[GGA-PBEsol] Sn2Sb2O7 (C2/m): atomic volume = 13.5 A^3/atom
[HSE] Mo3VTe8 (Pmm2): calculated energy gap = 0.00 eV
[LAK] Al4CO4 (aluminum tetraoxycarbide) (Cmc2_1, #36), +2.25% shear strain between [010] and [100] (remark: doubtful): harmonic mean of the directional hole effective masses = 6.176 m0
[MS-B86bl] Sn2TeO5 (P-421c): effective mass of electrons = 2.76 m0